Simulation summary

formula, space group, case, theory, remark, highest zone-center phonon [cm⁻¹]
NiAu2Zn3, P4/mmm, -, DFT-PBEsol, without LO-TO splitting, 219
Rh2Al2Sn, P-3m1, -, hybrid DFT (HSE06), without LO-TO splitting, 334
WC-type ruthenium monoboride, -, "(11-20) in-plane biaxial strain of +3.6%, no out-of-plane cell relaxation", PET-OMAD-S (machine-learned potential), without LO-TO splitting, 503
TaCu2Al, Fm-3m, -, DFT-PBEsol, without LO-TO splitting, 271
Mo2CoB2, Immm, "(001) in-plane biaxial strain of +1%, no out-of-plane cell relaxation", DFT-PBEsol, without LO-TO splitting, 618
Sc4SnO8, C2/m, keeping the Sc4GeO8 lattice, DFT-PBEsol, without LO-TO splitting, 733
HfTiAg, P4/nmm, -, PET-OMAD-S (machine-learned potential), without LO-TO splitting, 269
GaAl2BAs4, P3m1, -, hybrid DFT (HSE06), without LO-TO splitting, 638
Hf2Pb, I4/mmm, -, DFT (r2SCAN), without LO-TO splitting, 146
Fr2ZnF5, P4/mmm, under uniaxial strain of +2% in the [110] direction, PET-MAD-S 1.6 (machine-learned potential), without LO-TO splitting, 375
Cu2ZrCl6, R3, -, HSE06+D3(BJ), without LO-TO splitting, 335
Sc6As2PSe3, C2/m, -, PET-OMat-S (machine-learned potential), without LO-TO splitting, 302